First-principles data

La₄As₂O (I4/mmm)
functional: r2SCAN+rVV10
remark: the magnetic order is undecided
magnetization M: 0.1 μB/atom

NaCd (Fd-3m)
functional: DFT (r2SCAN)
magnetization M: 0.0 μB/atom

Ba₃Ru₂O₉ (R-3c)
functional: DFT (r2SCAN)
magnetization M: 0.3 μB/atom

Hf₃As₄ (I-43d)
functional: r2SCAN+rVV10
magnetization M: 0.0 μB/atom

PrAlO3 (R-3c)
functional: DFT (r2SCAN)
remark: 4f moments left out
magnetization M: 0.0 μB/atom

Li₂CuGa₂ (R-3m)
functional: DFT (r2SCAN)
magnetization M: 0.0 μB/atom

Cu₂HgGeSe₃S (Cm)
functional: DFT (r2SCAN)
magnetization M: 0.0 μB/atom

Ba2TiSnO6 (Fm-3m)
functional: hybrid DFT (HSE06)
magnetization M: 0.0 μB/atom

Zn₃SeS₂ (P3m1)
functional: DFT (r2SCAN)
magnetization M: 0.0 μB/atom

half-Heusler CaAuBi
functional: DFT (r2SCAN)
magnetization M: 0.0 μB/atom

Ir₂GaB₂ (I4/mmm)
functional: DFT (r2SCAN)
magnetization M: 0.0 μB/atom

Y₅NiS₄ (C2/m)
functional: DFT (r2SCAN)
magnetization M: 0.0 μB/atom

InAsSe (Cmcm)
functional: r2SCAN+rVV10
magnetization M: 0.0 μB/atom

Ra₅Rh₁₄B₁₀ (Fmmm)
functional: DFT (r2SCAN)
magnetization M: 0.0 μB/atom

Zn₁₆TaSi₁₅O₄₈ (P1)
functional: DFT (r2SCAN)
remark: the magnetic order is undecided
magnetization M: 0.0 μB/atom

Ga₈Ge (I4/mmm)
functional: DFT (r2SCAN)
magnetization M: 0.0 μB/atom

Sr₁₂BiCu₁₂Sc₁₁Se₃₆ (C2/m)
functional: DFT (r2SCAN)
magnetization M: 0.0 μB/atom

cubic ZrO2 (Fm-3m)
functional: hybrid DFT (HSE06)
magnetization M: 0.0 μB/atom

PbZn11W12O48 (C2)
functional: r2SCANh
magnetization M: 0.0 μB/atom

LaNiB₃O₇ (Cmme)
functional: r2SCAN+U+rVV10
magnetization M: 0.0 μB/atom

Ca7BeGe16O40 (P1)
functional: hybrid DFT (HSE06)
magnetization M: 0.0 μB/atom

NbPt3 (Pmmn)
functional: DFT-PBEsol
magnetization M: 0.0 μB/atom

Zn₁₅V₁₆SbO₄₈ (P1)
functional: r2SCAN+U
magnetization M: 0.2 μB/atom

LaAl₂Si₂ (P-3m1)
functional: r2SCAN+rVV10
magnetization M: 0.0 μB/atom